Computed values

We ran PBEsol+SOC on AgMgSn in I4mm (lattice fixed to that of AgInSn) (remark: doubtful) and found that its mean Fermi speed is 9.717 10⁵ m/s.
We ran HSE06 on TaNbNi2 in P4/mmm (remark: doubtful) and found that its mean Fermi speed is 5.281 10⁵ m/s.
When SrSbAs in P3m1 is calculated with optB88-vdW (remark: doubtful), the mean Fermi speed is 6.248 10⁵ m/s.
When BaSr2Cu in P4mm is calculated with MS2 (remark: doubtful), the mean Fermi speed is 2.665 10⁵ m/s.
We ran HSE06 on La3Ge in Pm-3m (remark: doubtful) and found that its mean Fermi speed is 4.210 10⁵ m/s.
When FeS (iron monosulfide) in P63/mmc is calculated with r2SCAN (remark: doubtful), the mean Fermi speed is 2.756 10⁵ m/s.
We ran LDA on CaZnGe2 in R-3m (remark: doubtful) and found that its mean Fermi speed is 5.100 10⁵ m/s.
We ran r2SCAN on Y2TeSe in R3m (-1.5% uniaxial strain along [11-20]) (remark: doubtful) and found that its mean Fermi speed is 2.937 10⁵ m/s.
When NiAs-type scandium monotelluride ((11-20)-plane biaxial strain: -1%) is calculated with TPSS (remark: doubtful), the mean Fermi speed is 2.921 10⁵ m/s.
We ran PBEsol+SOC on α-VIr in Cmmm and found that its mean Fermi speed is 2.616 10⁵ m/s.
When RhPt in P4/mmm is calculated with rSCAN (remark: doubtful), the mean Fermi speed is 3.949 10⁵ m/s.
We ran PBEsol on La2OsPd in Amm2 (remark: doubtful: two programs disagree under PBEsol) and found that its mean Fermi speed is 2.614 10⁵ m/s.
We ran mBEEF on TaMoW2 in Fm-3m and found that its mean Fermi speed is 8.171 10⁵ m/s.
We ran LDA on AuSnSb2 in Cmmm (under 2 GPa) and found that its mean Fermi speed is 9.672 10⁵ m/s.
We ran PBEsol on W2RuNi in Pmm2 and found that its mean Fermi speed is 3.571 10⁵ m/s, its G_VRH is 113.9 GPa, its VRH Young's modulus is 303.9 GPa, its Hill-averaged Poisson ratio is 0.334, its polycrystalline longitudinal sound velocity is 5.372 km/s and its shear sound speed (polycrystalline) is 2.679 km/s.
We ran r2SCAN on α-ditantalum carbide (remark: doubtful) and found that its mean Fermi speed is 4.579 10⁵ m/s.
We ran r2SCAN on LaTi2Ni in P4/mmm (remark: doubtful) and found that its mean Fermi speed is 2.301 10⁵ m/s.
When Ba2SrCa in Cmm2 is calculated with optB88-vdW (remark: doubtful), the mean Fermi speed is 2.206 10⁵ m/s.
When L12 TiPd3 ((111)-plane biaxial strain: -0.75%) is calculated with OFR2, the mean Fermi speed is 2.275 10⁵ m/s, the E(ε) − E(0) is 2.279 meV per atom and the half-trace of the in-plane stress tensor (compression negative) is -3.239 GPa.
When InSn in P4/mmm is calculated with PBEsol (remark: doubtful), the mean Fermi speed is 12.05 10⁵ m/s.
We ran LDA on SrZn2In in F-43m (on the lattice of SrMg2In) (remark: doubtful) and found that its mean Fermi speed is 8.431 10⁵ m/s.
We ran HSE06 on TiZnIn2 in P4/mmm (lattice fixed to that of ScZnIn2) (remark: doubtful) and found that its mean Fermi speed is 6.673 10⁵ m/s.
When MgCd2Sn in P4/mmm is calculated with rSCAN (remark: doubtful), the mean Fermi speed is 12.40 10⁵ m/s.
We ran HSE06 on Nb2IrCu in P4/mmm (remark: doubtful) and found that its mean Fermi speed is 4.989 10⁵ m/s.